First-principles data

[HISS] Cu₂GeSe₃(010) surface (Cmc2₁), thickness t = 10.1 Å (remark: doubtful: it includes the strain energy of another functional's geometry): surface formation energy = 0.3 J/m2
[mBEEF] NbRu2Fe (P4/mmm), (110) surface, 8.8 Å film: DOS near EF (about ±0.2 eV) = 0.725 states/eV per atom, spin polarization around the Fermi energy = -9.76 %, largest atomic spin magnetic moment = 3.339 μ_B
[MS-B86bl] YScPd₂, slab model of the (110) surface, ~7 Å thick: DOS near EF (about ±0.2 eV) = 0.654 states/eV per atom
[SOGGA11] Pt₇Cu (Fm3̄m), Sn(Cu) center, x_Sn = 25% (remark: doubtful): DOS near EF (about ±0.4 eV) = 1.109 states/eV per atom
[r2SCAN] K3TiTa2O9 (P-3m1), neutral O interstitial, 30-atom cell: maximum change in position of a host atom = 0.528 angstrom
[PBEsol] Ti₅WCo₄(110) surface (P4/mmm), thickness t = 4.3 Å: calculated band gap Eg = 0.0 eV
[PBEsol] YAgCuIn (F4̄3m) (remark: without LO-TO splitting): maximum zone-center phonon frequency (no LO-TO splitting) = 176 cm⁻¹
[LDA] ordered ZrSe₀.₂₅S₁.₇₅ (R3m) (remark: doubtful: it includes the strain energy of another functional's geometry): mixing enthalpy with respect to Fd3̄m ZrS₂ and Fd3̄m ZrSe₂ = -0.282 meV per atom
[HSE06] GaAl₂P₃(110) surface (Cmc2₁), thickness t = 7.6 Å: calculated band gap Eg = 2.6 eV
[r2SCAN] Cr8N (P42/mnm), neutral N vacancy, 36-atom cell (remark: doubtful): average nearest-neighbor outward relaxation at the defect site = -0.086 angstrom, maximum change in position of a host atom = 0.288 angstrom
[r2SCAN] HfPtPdCu (I4̄m2): cell parameter a = 3.989 angstrom, c lattice constant = 7.721 angstrom
[PBEsol] CsRbHOCl(010) surface (Cm), thickness t = 10.8 Å: EA = 1.8 eV
[PBEsol] VFe₂Pt₃, slab model of the (110) surface, thickness ≈ 8 Å, indexed as {110} in the underlying tetragonal cell, Os substituted for the outermost Fe (remark: doubtful): workfunction = 5.2 eV
[LDA] Ag₂Co₆CuIrAl₆ (I4mm): total magnetic moment per atom = 0.4 μB per atom
[HSE06] CuSbF₆ (Fm3̄m), Ti(Sb) center, sublattice concentration 1/4: DOS near EF (about ±0.4 eV) = 0.135 states/eV per atom, spin polarization around the Fermi energy = -94.31 %, net magnetic moment of the simulation cell (spin only) = 1 μ_B, largest atomic spin magnetic moment = 0.330 μ_B
[PBEsol] CaZnP (C2/m): bulk modulus B0 = 63 GPa
[PBEsol] Mg₆Pt₂Ag(101̄1) surface (P3̄m1), thickness t = 7.2 Å: surface formation energy = 0.9 J/m2
[MACE-MPA-0 (machine-learned potential)] CoPTe(010) surface (P2₁/c), thickness t = 11.5 Å: surface formation energy = 0.6 J/m2
[PBEsol] CuTa₂O₆ (Imm2), Nb(Ta) center, sublattice concentration 1/8: net magnetic moment of the simulation cell (spin only) = 4 μ_B, largest atomic spin magnetic moment = 0.578 μ_B
[PBEsol] Bi₂Si₃O₉ (P6₃/m), Ru(Si) center, sublattice concentration 1/6: calculated occupied-unoccupied gap = 1.047 eV
[rMS-RPBEl] Rb₂PdHg₂Cl₈ (C2/m), V(Hg)⁰ center, 26 atoms per supercell: calculated largest gap near EF = 1.193 eV, calculated occupied-unoccupied gap = 1.193 eV
[PBEsol] Ba2Au (I4/mcm), (100) surface, 7.8 Å film: DOS near EF (about ±0.2 eV) = 0.784 states/eV per atom
[r2SCAN] CoTeMoO₆ (P2₁2₁2) (remark: not the ground state): total magnetic moment per atom = 0.3 μB per atom
[HSE06] MoIr(110) surface (P4/mmm), thickness t = 3.9 Å: workfunction = 4.5 eV
[r2SCAN] TiPtPd (Pnma): DOS near EF (about ±0.4 eV) = 0.594 states/eV per atom
[vdW-DF2] CaNiAl (Pbcm), (010) surface, 7.5 Å film: DOS near EF (about ±0.2 eV) = 0.433 states/eV per atom
[HSE06] TaNb3C2 (Pmn21), neutral Nb-on-Ta antisite, 24-atom cell, from the pure elements (remark: doubtful: it includes the strain energy of another functional's geometry): formation enthalpy = 0.2 eV
[LDA] WNi2Cu (P4/mmm), (110) surface, 3.8 Å film: calculated band gap Eg = 0.0 eV
[HSE06] rhombohedral BiFeO₃, Na(Fe) center, sublattice concentration 1/8: calculated largest gap near EF = 1.864 eV, calculated occupied-unoccupied gap = 0.000 eV, net magnetic moment of the simulation cell (spin only) = 3 μ_B, largest atomic spin magnetic moment = 4.124 μ_B
[PET-OMat-S (machine-learned potential)] Ba2Pd4SnSb3 (C222), Ni substituting for Pd (site 2 of 3), 1 in 12: ΔE_sub = 0.7 eV
[r2SCAN] Ag₂CuInSe₄(100) surface (I4̄2m), thickness t = 7.1 Å: mean distance to the closest neighbouring atom = 2.445 angstrom, slab thickness between the outermost nuclei = 6.222 angstrom, minimum nearest-neighbour distance = 2.364 angstrom
[PBEsol] LaInOSe2 (Aem2), (110) surface, 5.3 Å film: valence band maximum below the vacuum level = 5.3 eV